Calculated properties

crystal & symmetry & case & theory & remark & result \\
\hline
Al$_{3}$Ru$_{2}$Ti$_{3}$ & Pmm2 & +1.6% uniaxial strain along [100] & DFT-PBE & - & density of electronic states g(E) within roughly 0.2 eV on either side of the Fermi level 0.826 states/eV per atom; DOS spin polarization near E$_{F}$ -4.56 %; maximum atom-resolved spin moment 0.308 μB; strain energy per atom 1.242 meV atom⁻¹; uniaxial stress σ (positive in tension) 1.547 GPa \\
SSeW & - & two-dimensional (2D) nanosheet, on the lattice of SnSSe & WC & doubtful & density of electronic states g(E) within roughly 0.2 eV on either side of the Fermi level 0.587 states/eV per atom \\
MoSnTe$_{4}$ & P3m1 & - & vdW-DF-C09 & - & density of electronic states g(E) within roughly 0.2 eV on either side of the Fermi level 0.634 states/eV per atom \\
orthorhombic PtSi & Pnma & - & DFT-r2SCAN & - & density of electronic states g(E) within roughly 0.2 eV on either side of the Fermi level 0.220 states/eV per atom \\
MnPdTe$_{2}$ & P$\bar{3}$m1 & -1.5% uniaxial strain along [0001] & LAK & - & density of electronic states g(E) within roughly 0.2 eV on either side of the Fermi level 0.453 states/eV per atom; DOS spin polarization near E$_{F}$ 17.40 %; maximum atom-resolved spin moment 3.933 μB \\
BiIn & P4/nmm & -1.2% uniaxial strain along [001] & PBEsol+SOC & doubtful & density of electronic states g(E) within roughly 0.2 eV on either side of the Fermi level 0.203 states/eV per atom \\
SbGa2As3 & P3m1 & - & DFT-PBEsol & - & density of electronic states g(E) within roughly 0.2 eV on either side of the Fermi level 0.338 states/eV per atom \\
NaSi & Fm$\bar{3}$m & - & vdW-DF-cx & - & density of electronic states g(E) within roughly 0.2 eV on either side of the Fermi level 0.760 states/eV per atom; average v$_{F}$ 6.333 10⁵ m/s; relative energy vs. the C2/c polymorph 891.5 meV atom⁻¹ \\